BiLa3S2 in #164; DFT-PBEsol (remark: without LO-TO splitting); highest phonon wavenumber at q = 0 (without LO–TO splitting): 248 cm^-1
Hf4C2AsTe in #187, N-on-C substitution (NC), substitution level 1/8; DFT-HSE06; density of electronic states g(E) within roughly 0.4 eV on either side of the Fermi level: 0.207 states/eV per atom
ilmenite-type MnCoO3, neutral interstitial Mn (Mn_i), 40-atom supercell; DFT-PBEsol; density of electronic states g(E) within roughly 0.4 eV on either side of the Fermi level: 0.574 states/eV per atom; spin polarization around the Fermi energy: 65.52 %; total spin magnetic moment of the cell: 4.999 Bohr magnetons; maximum local spin moment: 2.431 Bohr magnetons
Al2GaIn4N7 in #8, Pb-on-In substitution (PbIn) (site 1 of 4), substitution level 1/8; r2SCAN+rVV10 (remark: doubtful: it includes the strain energy of another functional's geometry); substitution energy: 2.45 eV